Calculated properties

crystal & space group & theory & result \\
\hline
Pb2Li2O3 & P2_1/c & r²SCAN+rVV10 & NN Li–O separation 1.85 Å; NN Pb–O separation 2.20 Å \\
CaCo2P2O8 & P-1 & r²SCAN+U shifted to the HSE06 gap & refractive index extrapolated to infinite wavelength 1.66; optical permittivity ε_opt 2.76; refractive index at 589 nm 1.68; Δn(λ → ∞) 0.035; 589 nm birefringence 0.037; V_d 56 \\
Fe3CrTa4 & P4/mmm & r²SCAN & magnitude of m_s(Cr) with SOC 0.75 μB; net spin magnetisation including spin-orbit coupling 2.22 μB per formula unit \\
La3OS2 & P-3m1 & r²SCAN & CIELAB lightness 72; a* (CIELAB colour) 19; CIE b* 38; CIELAB chroma C* 42 \\